crystal & symmetry & case & theory & DOS within ~0.2 eV of E$_{F}$ [states/eV per atom] \\
\hline
Ti$_{4}$O$_{5}$ & I4/m & +2% biaxial strain parallel to (001) & BLYP & 0.530 \\